Computed values

formula  space group  system  method  remark  N(E) within ~0.2 eV of E_F [states/eV per atom]  average band velocity magnitude at E_F [10⁵ m/s]  spin polarization around the Fermi energy [%]  max. atomic spin moment m_s [μB]
cubic TiMnPtIn  #216  using the TiMnPtAl cell parameters  r²SCAN  doubtful  0.793  3.231  -39.88  2.759